First-principles data

ZrNb2P (Cmcm), neutral Zr antisite on the Nb site, 24-atom supercell, elemental reference states
functional: r2SCAN+SOC
remark: doubtful: it includes the strain energy of another functional's geometry
E_form: 0.16 eV

RhCo5Pt2 (I4/mmm), neutral Rh antisite on the Co site (next to 6 Co, 4 Pt and 2 Rh), 32-atom supercell, elemental reference states
functional: r2SCAN+rVV10
remark: doubtful: it includes the strain energy of another functional's geometry
E_form: 0.25 eV

åkermanite-type Ba2CoGe2O7, neutral Co antisite on the Ge site, 24-atom supercell, elemental reference states
functional: DFT (PBEsol)
E_form: 2.57 eV

Ni4ZnO8 (R-3m), neutral Li at an interstitial site, 26-atom supercell, elemental reference states
functional: r2SCAN meta-GGA
remark: not the ground state; doubtful
E_form: -3.29 eV

In8Te2Se3S3 (Pm), neutral In vacancy (site 4 of 8), 32-atom cell, from the pure elements
functional: rVV10
E_form: 2.03 eV

Hf2AsP (R3m), neutral C interstitial, 52-atom cell, from the pure elements
functional: r2SCAN+SOC
remark: doubtful: it includes the strain energy of another functional's geometry
E_form: 2.87 eV

CsMnO6At (P312), neutral Li interstitial, 27-atom cell, from the pure elements
functional: r2SCAN meta-GGA
E_form: -1.74 eV

ordered Ga0.75Al0.25As (R3m), neutral As vacancy (site 7 of 8), 48-atom supercell, elemental reference states
functional: SOGGA11
remark: doubtful: it includes the strain energy of another functional's geometry
E_form: 2.92 eV